Simulation summary

1. CaAgIn₄ in Cmcm, orthorhombic: r²SCAN interband ε2 (3 eV) 11, interband ε2 (5 eV) 3.2
2. RhAg7 in Fm-3m: r²SCAN interband ε2 (0.5 eV) 37, interband ε2 (0.75 eV) 29, interband ε2 (1 eV) 49, interband ε2 (1.25 eV) 32, interband ε2 (1.5 eV) 37, interband ε2 (2 eV) 20
3. Ti₂NbAu in P4/mmm, tetragonal: r²SCAN absorption of a small sphere in water (400 to 700 nm) 15 μm²/μm³, absorption of a small sphere in water (700 to 1350 nm) 3.4 μm²/μm³
4. MgIn₂Ga in P4/mmm, tetragonal: r²SCAN formation energy -0.03 eV/atom
5. Sn6As2Te3Se in C2/m: r2SCAN+rVV10 colour CIELAB (L*) 88, colour CIELAB (a*) 1, colour CIELAB (b*) 2, colour CIELAB (C*) 2
6. PuRh₃ in Pm-3m, cubic: r²SCAN plasma frequency 5.53 eV, rms Fermi velocity 4.90 ×10⁵ m/s, resistivity times mean free path 8.20 ×10⁻¹⁶ Ω m²
7. FeNiRh₆ in P4/mmm, tetragonal: r²SCAN resistivity times mean free path along worst axis 6.83 ×10⁻¹⁶ Ω m², spin polarisation of current 16 %
8. HfPd₅Sb in P4/mmm, tetragonal: r²SCAN states at the Fermi level 0.30 per eV per atom
9. Ba₂Sm₂Fe₄O₁₁ in Cmmm, orthorhombic: r2SCAN+U mean electron effective mass 2.50 m_e
10. Y₃Mg₃Pd₂Ag in P-62m, hexagonal: r²SCAN mean Bader basin volume (Y) 17.7 Å³, mean Bader basin volume (Mg) 8.8 Å³, mean Bader basin volume (Pd) 38.7 Å³, mean Bader basin volume (Ag) 42.6 Å³
11. Rb2HgZn3F12 in P21/m: HSE06 calculated band gap 0.00 eV
12. Ti2VAl3 in Cmmm: r²SCAN (remark: metallic, and in good metals electrons carry most of the heat) bulk over shear modulus 1.53, longitudinal sound speed 7.24 km/s, transverse sound speed 4.28 km/s, mean sound speed 4.74 km/s, Debye temperature 564 K, minimum lattice thermal conductivity 1.4 W/(m K)
13. Co₂RuIr in I-4m2, tetragonal: r²SCAN absorption of a small sphere in water (400 to 700 nm) 7.5 μm²/μm³, absorption of a small sphere in water (700 to 1350 nm) 3.2 μm²/μm³
14. La₃RuBr₃ in I4₁32, cubic: r2SCAN+rVV10 absorption of a small sphere in water (400 to 700 nm) 13 μm²/μm³, absorption of a small sphere in water (700 to 1350 nm) 5.6 μm²/μm³
15. Pb₄InSb₃O₁₃ in R3m, rhombohedral: r²SCAN energy above hull 0.0 meV/atom, cohesive energy 4.34 eV/atom, density 8.40 g/cm³, formation energy with spin-orbit coupling -1.504 eV/atom
16. Ca₃Mg₂Pd₃ in P6₃/mcm, hexagonal: r²SCAN absorption of a small sphere in water (400 to 700 nm) 37 μm²/μm³, absorption of a small sphere in water (700 to 1350 nm) 3.9 μm²/μm³
17. Mg₆Au₅ in Immm, orthorhombic: r²SCAN resistivity times mean free path along worst axis 15.1 ×10⁻¹⁶ Ω m²
18. FrRb(O2)2 in C2/m: r²SCAN nearest neighbours (O–O) 1.33 Å, nearest neighbours (Rb–O) 2.88 Å, nearest neighbours (Fr–O) 3.05 Å
19. Ni₅SnTe₂ in I4/mmm, tetragonal: r2SCAN+rVV10 permittivity at 633 nm (ε1) -9.4, permittivity at 633 nm (ε2) 19
20. CuHgPu₂O₈ in Pm, monoclinic: r²SCAN hole mass (along b) 3.0 m_e, hole mass (along a) 18 m_e
21. La₂AuGa₇ in P4mm, tetragonal: r²SCAN shear modulus 34.6 GPa, Young's modulus 90.7 GPa, Poisson ratio 0.31, density 7.81 g/cm³, hydrostatic bulk modulus 79.8 GPa, universal anisotropy index 0.80
22. Ag₂Br₁₃ in P-1, triclinic: r2SCAN+rVV10 nearest neighbours (Br–Br) 2.47 Å, nearest neighbours (Ag–Br) 2.55 Å
23. Ba₃SrCo₄O₁₂ in Pmm2, orthorhombic: r2SCAN+U largest spin moment within a sphere 0.97 μB, best other order less best altermagnet -36 meV per magnetic atom
24. Sc₃Ni₂RhSn₃ in P-62m, hexagonal: r²SCAN wavelength (dip in reflectance) 430 nm, reflectance (dip in reflectance) 44 %
25. Sr₆RhPt in P-31c, trigonal: r²SCAN plasma frequency 1.96 eV, rms Fermi velocity 3.15 ×10⁵ m/s, resistivity times mean free path 42.7 ×10⁻¹⁶ Ω m², lowest plasma frequency 1.86 eV, highest plasma frequency 2.15 eV, resistivity times mean free path along best axis 34.8 ×10⁻¹⁶ Ω m²
26. Zr₄Sn in Imma, orthorhombic: r²SCAN shear modulus 39.6 GPa, Young's modulus 105 GPa, Poisson ratio 0.33, density 7.20 g/cm³, hydrostatic bulk modulus 103 GPa, universal anisotropy index 1.1
27. Sr₄SbTe₂Br in I4/mmm, tetragonal: r2SCAN+rVV10 mean electron effective mass 0.37 m_e
28. RbNaHfF₆ in P-31c, trigonal: r2SCAN shifted to the HSE06 gap refractive index at long wavelengths 1.38, electronic permittivity 1.90, refractive index at 589 nm 1.39, birefringence at long wavelengths 0.007, birefringence at 589 nm 0.007, Abbe number 91
29. Au2Ga3Al in P-4m2: r²SCAN electrons per atom (filled shells, Al 3p) 2.0, band centre from the Fermi level (filled shells, Al 3p) -4.19 eV
30. Ca4ScNb3N8 in R-3m: r²SCAN mean Bader basin volume (Ca) 11.3 Å³, mean Bader basin volume (Sc) 8.7 Å³, mean Bader basin volume (Nb) 10.7 Å³, mean Bader basin volume (N) 13.8 Å³
31. Ni₈B₂As in C2/m, monoclinic: r²SCAN mean Bader basin volume (Ni) 10.1 Å³, mean Bader basin volume (B) 7.3 Å³, mean Bader basin volume (As) 14.5 Å³
32. Sc₆GeTe₂Se₃ in C2/m, monoclinic: r²SCAN states at the Fermi level per eV per atom of its element (Sc 3d) 0.87, states at the Fermi level per eV per atom of its element (Ge 4s) 0.003, states at the Fermi level per eV per atom of its element (Ge 4p) 0.057, states at the Fermi level per eV per atom of its element (Te 5s) 0.003, states at the Fermi level per eV per atom of its element (Te 5p) 0.067, states at the Fermi level per eV per atom of its element (Se 4p) 0.046